Calculated properties

Pt₇Ag₄ in C2/m, #12
functional: PBEsol
B0: 213 GPa

Ti₄PdZn in P4/mmm, #123
functional: HSE06
cell volume per atom: 16.0 Å³ per atom

ordered SnTe₀.₂₅S₁.₇₅, 2D form
functional: r2SCAN
remark: doubtful
VBM depth below vacuum: 6.57 eV

MnGaGe(100) in I4/mmm, #139, 7.8-Å-thick slab
functional: HSE06
remark: doubtful
electron spin polarization in an energy window around EF: -24.35 %

Ba₃ScTi₂O₉ in P-3m1, #164, Nᵢ[0], 30 atoms per supercell
functional: SOGGA
DOS near EF (about ±0.4 eV): 0.017 states/eV per atom
total spin moment ms of the cell: 1 μ_B
largest single-site spin moment (m_max): 0.399 μ_B

Hf₄NiSi in P4/mcc, #124, Si_Ni[0], 24 atoms per supercell
functional: r2SCAN
average nearest-neighbor outward relaxation at the defect site: 0.026 angstrom
greatest distance moved by any host atom: 0.072 angstrom

RbNa₂H₃ in Immm, #71
functional: PBEsol
Debye temperature from elastic constants: 314.7 K

CrSnO2 in R-3m, neutral Cr vacancy, 28-atom cell
functional: HSE06
DOS near EF (about ±0.4 eV): 0.173 states/eV per atom
electron spin polarization in an energy window around EF: 38.74 %
total spin moment ms of the cell: 17.29 μ_B
largest single-site spin moment (m_max): 2.578 μ_B